1. O vacancy in low-density a-InGaZnO4 (density 4.75 g/cm³), EF = E_CBM, μ = ½E(O2): r2SCAN (remark: a learned potential made the glass; not checked against measurements) sample-to-sample standard deviation of E_form at the most favourable site, charge state +2 0.15 eV, sample-to-sample standard deviation of E_form at the most favourable site, charge state 0 0.10 eV